| compound | symmetry | case | method | remark | result |
|---|---|---|---|---|---|
| Ti6Ga2O | Fm-3m | (100) surface, ending in Ti2Ga2 over Ti4O, from the bulk band edges | hybrid DFT (HSE06) | - | ionization energy 3.8 eV |
| zinc(II) oxide | - | Ca–vacancy pair moving on the Zn sublattice, wurtzite, q = -2 | DFT (r2SCAN) | this method missed its lab check | migration barrier (within the (0 0 1) plane) 1.17 eV |
| BGO (BGO) | - | N substituting for O, growth conditions most conducive to defect formation | r2SCAN with HSE06 band edges | - | formation energy with Fermi level at valence band top (charge +1) 2.43 eV; formation energy with Fermi level at valence band top (charge 0) 3.25 eV; formation energy with Fermi level at valence band top (charge -1) 4.93 eV |
| orthorhombic Cd2ZnO3 | Imm2, orthorhombic | Li substituting for Zn | r2SCAN with HSE06 band edges | - | transition level above valence band (+1/-1) 0.24 eV; transition level below conduction band (+1/-1) 1.02 eV |
| baryte (barium sulfate) | - | (100) surface plane, terminated by BaO over 3 O, from the bulk band edges | hybrid DFT (HSE06) | - | ionization energy 6.6 eV |
| tetragonal AgZn2GaSe4 | I-42m, tetragonal | neutral Ag vacancy, Ag-rich growth conditions | DFT (r2SCAN) | - | unrelaxed formation energy 1.27 eV |
| monoclinic Ni3PdSi4 | P21/m, monoclinic | dilute P impurity | DFT (r2SCAN) | it replaces Si; with a chemical potential of -0.1 eV for the replaced atom | heat of solution from its element 0.07 eV |
| GaMo4Se8 | F-43m | (311) surface, ending in Mo (out of GaMo) over 2 Se and Mo, from the bulk band edges | DFT (r2SCAN) | - | ionization energy 4.2 eV |